PbZnS2 (lead zinc sulfide) (space group Pmn2_1) | SevenNet-l3i5 (machine-learned potential) (remark: without LO-TO splitting) | highest-frequency Γ mode without LO–TO splitting: 302 cm^-1